1. gas-phase insertion NbH3Cp2 + SiH2 → NbH2(SiH3)Cp2: PW6B95-D3(BJ)//ωB97X-D3(BJ) (remark: the same calculation in ωB97M-V missed its lab check on activation energies) H(TS) − H(separated reactants) at 298 K on the singlet (S = 0) surface -116.5 kJ/mol
2. zinc-blende AlAs, As-site N, uncharged: PBEsol (partly with r2SCAN force constants) + T-matrix and Boltzmann transport (remark: the same calculation in r2SCAN missed its lab check) lattice thermal conductivity κ_L (300 K, 1e17 defects/cm³) 70.4 W/m·K, phonon thermal conductivity at 300 K and a defect density of 1 × 10¹⁸ cm⁻³ 69.6 W/m·K, lattice thermal conductivity κ_l (300 K, 1e19 defects/cm³) 62.6 W/m·K, κ_ph (T = 300 K, N_def = 1 × 10²⁰ cm⁻³) 39.0 W/m·K, phonon thermal conductivity at 300 K and a defect density of 1 × 10²¹ cm⁻³ 15.6 W/m·K
3. gaseous ZnEtBr, name: bromo(ethyl)zinc: binary-encounter-Bethe (BEB) theory on Hartree-Fock orbitals with an ωB97M-V threshold (remark: not checked against measurements) total electron ionization cross section at 70 eV 12.2 Å², total electron ionization cross section at 100 eV 11.8 Å², total electron ionization cross section at 200 eV 9.42 Å², total electron ionization cross section at 500 eV 5.72 Å², total electron ionization cross section at 1000 eV 3.56 Å²
4. Al2O3(0001) (α phase, clean surface), surface Al atom (bonded to 5 O; 0.7 Å below the adsorbate-free surface's top heavy atom) beside reacted GaMe3 (split into CH3Ga (on O) and 2 × CH3 (on Al)), surface coverage 0.73 nm⁻²: HSE06 ΔSCF on r2SCAN+rVV10 geometries (remark: its lab check passed, but had no case like this; other products may be lower) aluminum 2p3/2 core-electron binding energy shift (ΔCEBE) from the same level in the substrate -0.04 eV
5. O-deficient, Cr-doped monoclinic ZrO2 (P21/c), 6.25% of cation sites holding Cr and 1.56% of O sites empty for charge neutrality, stress-free, Zr30Cr2O63 SQS supercell, one configuration: HSE06 on r2SCAN+rVV10 geometries (remark: not checked against measurements) HOMO energy relative to the polar Pca2_1 phase, anion-aligned 0.12 eV, E_CBM − E_CBM(polar Pca21 phase), aligned at the anions -0.27 eV
6. Si [Fd-3m], ordered alloy formed by replacing 1 out of every 16 Si atoms with Sn, cell formula Si15Sn, SG F-43m, charge 0, shear plane (111), shear direction [11-2], other σ_ij = 0: r2SCAN meta-GGA volumetric strain at a shear strain of 21% -1.6 %, volumetric strain at a shear strain of 24.5% -2.3 %, volumetric strain at a shear strain of 28% -3.0 %, volumetric strain at a shear strain of 31.5% -3.8 %, volumetric strain at a shear strain of 35% -4.7 %, volumetric strain at a shear strain of 38.5% -5.7 %
7. Y-doped polar orthorhombic Hf0.5Zr0.5O2 (Pca2₁) with Y on 6.25% of cation sites and charge-compensating vacancies on 1.56% of O sites, (111) thin film, in-plane biaxial strain +3%, one Hf15Zr15Y2O63 quasirandom supercell, homogeneous ferroelectric switching along the Pbcm path in which O²⁻ penetrates the cation planes: r2SCAN+rVV10 (remark: this method missed its lab check; real films switch at far lower fields) intrinsic coercive field for forward switching, from the steepest slope of the energy path 18.6 MV/cm, backward-switching intrinsic E_c, from the steepest gradient of the energy–polarization path 17.5 MV/cm
8. Co [P63/mmc], random distribution of interstitial hydrogen, 12.0 defects per 100 lattice sites, initialized ferromagnetically, no phonons, orientationally averaged: r2SCAN + Kubo-Greenwood on PBEsol geometries (remark: not checked against measurements; the extrapolation to zero broadening is over 20% unsure; functionals differ widely on it; this functional tends to overestimate metals' moments) single-spin-channel residual resistivity ρ_0 (spin parallel to the initial magnetisation) 38 μΩ cm, single-spin-channel residual resistivity ρ_0 (spin antiparallel to the initial magnetisation) 23 μΩ cm